Formula & Symmetry & Theory & Lightness in the CIE L*a*b* color space & a* (CIELAB colour) & Color parameter b* & CIELAB chroma C* \\
\hline
Sc2RuGe2 & P4/mbm & r²SCAN & 73 & 1 & -3 & 3 \\
Ta6Ru5Pd & Immm, #71 & r²SCAN & 79 & 1 & -2 & 2 \\
Ca3RhCu & Pmmn & r²SCAN & 78 & 0.00 & 2 & 2 \\
Sn2TaNbSe4 & P-6m2, #187 & r²SCAN & 69 & 5 & 2 & 5 \\
SmPt3B & P4mm, #99 & r²SCAN & 82 & 3 & 3 & 4 \\
VIrPtZn & P4mm & r²SCAN & 82 & 1 & 2 & 3 \\
Mg2Ga2Al & P4/mbm, #127 & r²SCAN & 88 & -8 & -5 & 9 \\
YSc2CuAl3Ge2 & Amm2 & r²SCAN & 78 & 0.00 & 2 & 2 \\